1. junction between InAs0.875P0.125 and In0.9375Ga0.0625As0.25P0.75 on InP(001): HSE06+SOC conduction band offset of the second layer with respect to the first layer 0.293 eV, valence band offset of the first layer with respect to the second layer 0.372 eV, calculated band gap E_g of the first layer 0.447 eV, calculated band gap E_g of the second layer 1.11 eV